Computed values

With r2SCAN+D3(BJ)-ATM, we obtain for a neutral missing scandium atom (site 2 of 4) in GaSc₇N₈ in C2/m, no. 12 (32-atom supercell) (remark: doubtful: the moment doesn't fit the electron count, so bands are partly filled on this k-mesh) a calculated widest gap near the Fermi level of 0.946 eV and a calculated gap between filled and empty levels of 0.000 eV.